Q: What does DFT-HSE06 give for Ga2TeSe (R-3m) (+1.5% shear strain between [11-20] and [1-100])?
A: The density of states within about 0.2 eV of the Fermi level is 0.390 states/eV per atom, the mean Fermi velocity is 9.905 10⁵ m/s, the energy relative to the unstrained cell is 0.399 meV/atom and the shear stress is 0.317 GPa.

Task: estimate the PET-OMat-S (machine-learned potential) result for L12 MnNi3 (Pm-3m) (-2% uniaxial strain along [001]).
Answer: energy relative to the unstrained cell 1.961 meV/atom and uniaxial stress, positive in tension -2.691 GPa

Task: estimate the rVV10 result for trigonal Hf<sub>3</sub>S<sub>4</sub>Te<sub>2</sub> (No. 164).
Answer: lowest optical phonon at the zone centre (negative if imaginary) 16.72 cm⁻¹

Q: What does DFT-PBEsol give for hexagonal Ta<sub>3</sub>AlB<sub>8</sub> (No. 191)?
A: The formation energy is -0.55 eV/atom.

Task: estimate the OFR2 result for Hf3TaCN3 (Pm-3m).
Answer: volume 11.4 Å³/atom

Task: estimate the SCAN result for La2Au (P-3m1) (on the lattice of La2Ir) (remark: doubtful).
Answer: mean Fermi velocity 2.188 10⁵ m/s

Task: estimate the DFT-HSE06 result for orthorhombic ScTiCu<sub>2</sub> (No. 51) (remark: doubtful).
Answer: formation energy -0.13 eV/atom

Q: What does DFT-PBEsol give for tetragonal LaAuZn<sub>2</sub>Sn (No. 107)?
A: The elastic constant C33 is 106.3 GPa, the elastic constant C44 is 31.37 GPa, the Poisson's ratio (Hill average) is 0.346, the longitudinal speed of sound in a polycrystal is 3.686 km/s, the transverse speed of sound in a polycrystal is 1.789 km/s and the elastic Debye temperature is 215.4 K.

Experiment gives CdSnAs2 (I-42d) a formation enthalpy of -60.7 kJ/mol.
Task: estimate the SOGGA result for chalcopyrite CdSnAs<sub>2</sub>.
Answer: formation energy -0.05 eV/atom

Task: estimate the HISS+SOC result for PbZnTe2 (P3m1).
Answer: theoretical smallest direct gap 0.557 eV

Q: What does DFT-HSE06 give for PdPtGe2 (Pmn21)?
A: The volume is 16.1 Å³/atom.

Task: estimate the PET-MAD-S 1.6+D3(BJ) (machine-learned potential) result for tetragonal Na<sub>3</sub>H<sub>2</sub>At (No. 139) ((001) biaxial strain, ε = -1%).
Answer: volume 20.0 Å³/atom